{"compound": "tetragonal IrTcSi3", "space_group": "P-4c2", "method": "r²SCAN", "volume [Å3/atom]": 14.1}
{"compound": "orthorhombic VCu2RbTe4", "space_group": "Ama2", "system": "temperature: 600, bands: hse06, doping: 19", "method": "Boltzmann transport with scattering in proportion to the density of states (r2SCAN's bands fitted to HSE06's, with spin-orbit coupling)", "thermoelectric power for 10¹⁹ electrons/cm³ at 600 K in the DOS scattering model [μV K⁻¹]": -409, "thermoelectric power for 10¹⁹ holes/cm³ at 600 K in the DOS scattering model [μV K⁻¹]": 342}
{"compound": "tetragonal SnSr2GeO6", "space_group": "I4/m", "method": "HSE", "formation energy from the elements [eV/atom]": -2.27}
{"compound": "monoclinic BaTh2GeNb2O12", "space_group": "C2/c", "method": "r²SCAN", "B_0 [GPa]": 139}
{"compound": "orthorhombic BiO4I", "space_group": "Pca21", "method": "r2SCAN+rVV10", "B_0 [GPa]": 68}
{"compound": "trigonal Nb6CdS8", "space_group": "P-3", "method": "r²SCAN", "density [g/cm^3]": 5.63, "formation energy with respect to competing phases [meV per atom]": 22, "crystal binding energy relative to isolated atoms [eV/atom]": 5.39, "DOS at E_F [per eV per atom]": 0.29}
{"compound": "RbBaYWO6", "space_group": "P4/nmm", "method": "strained cells' levels (r2SCAN, without spin-orbit coupling)", "deformation potential Ξ of the conduction band [eV]": 0.5}
{"compound": "WMo2Re", "space_group": "Fm-3m", "system": "spin-orbit: if heavy", "method": "Eliashberg theory (on r2SCAN's linear response, with PBEsol's spin-orbit correction)", "ξ_0 (clean limit, r2SCAN + any SOC correction) [nm]": 48, "superconducting gap variation across the Fermi surface (r2SCAN, SOC-corrected where applicable) [%]": 44, "λ_ep⟨(ħω)²⟩ in r²SCAN, including any correction for spin–orbit coupling [meV²]": 353}
{"compound": "orthorhombic Tl2GeTa2O12BAs", "space_group": "P212121", "method": "r²SCAN", "formation energy from the elements [eV/atom]": -2.18}
{"compound": "rhombohedral ordered GeTe0.75S0.25", "space_group": "R-3m", "system": "temperature: 600, bands: hse06, carriers: holes, doping: 19", "method": "AMSET without the carriers' screening of phonons (r2SCAN's bands fitted to HSE06's, with spin-orbit coupling)", "hole mobility at 600 K (AMSET) [cm²/Vs]": 66, "hole mobility μ_h at 600 K along the second-highest-mobility axis (AMSET) [cm²/Vs]": 82, "relative contribution of polar optical phonons to hole scattering in the pure crystal at 600 K [%]": 87, "polar optical phonon scattering rate of holes in the pure crystal at 600 K [per ps]": 47.1, "AMSET carrier mobility at a p-type doping level of 10¹⁹ cm⁻³ and T = 600 K [cm²/Vs]": 58, "hole conductivity σ_p from AMSET (10¹⁹ holes/cm³, 600 K) [S/cm]": 106}
{"compound": "orthorhombic Ga2Be2O5", "space_group": "Ima2", "system": "(411) facet", "method": "GGA-PBEsol", "remark": "may be polar", "specific surface energy [J m-2]": 1.12}
{"compound": "rhombohedral Al4CdAs4S", "space_group": "R3m", "method": "DD-r2SCANH with spin-orbit coupling", "minimum direct energy gap less the fundamental gap with the dielectric-dependent hybrid DD-r²SCANH [eV]": 0.15}
{"compound": "trigonal In2C3Te3", "space_group": "P-3m1", "method": "r2SCAN+rVV10, harmonic", "lowest zone-center optical phonon frequency from r2SCAN (imaginary modes shown as negative) [cm-1]": 9, "highest optical phonon frequency at the Gamma point calculated with r2SCAN without LO/TO splitting [cm-1]": 1537, "lowest r2SCAN vibrational frequency among modes that double the unit cell (negative for an imaginary mode) [cm-1]": 2, "upper limit of the r2SCAN phonon spectrum [cm-1]": 1576}
{"compound": "rhombohedral GaInSe3", "space_group": "R3m", "method": "r2SCAN+rVV10", "net magnetization [Bohr magnetons per atom]": 0.00}
{"compound": "rhombohedral Ga3GeAs3", "space_group": "R3", "method": "r²SCAN", "density [g/cm^3]": 5.26, "formation energy with respect to competing phases [meV per atom]": 40}
{"compound": "trigonal Y3Ba2Te4F2", "space_group": "P-3m1", "method": "r2SCAN+rVV10", "volume [Å3/atom]": 28.4}